formula & system & functional & remark & lowest of the three normal-mode frequencies of bromine in a rigid host [cm^-1] & Br local vibrational mode (LVM) frequency (middle of three, fixed host) [cm^-1] & highest of the three Br vibrational frequencies with host atoms fixed [cm^-1] \\
\hline
one bromine atom introduced into the amorphous TiSi structure & in one cell, at the most stable site, with nearby atoms Ti 2.53, Ti 2.56, Ti 2.56, Ti 2.62, Ti 2.70, Ti 2.71, Ti 3.23 Å away & r²SCAN & a most stable site has a host atom moved to another place, and a lower one may have been missed; a learned potential made the glass & 154 & 170 & 218 \\